{"formula": "AuSc3O6", "sg": "P-1", "case": "300 K", "xc": "r²SCAN", "frequency below which heat is carried (50%) [cm-1]": 70, "frequency below which heat is carried (90%) [cm-1]": 277}